First-principles data

We ran DFT-r2SCAN on Ag8Zn2Sn in P2/m and found that its Sn 5p orbital occupancy per atom is 3.3 and its centroid of the occupied Sn 5p PDOS (EF = 0) is -3.03 eV.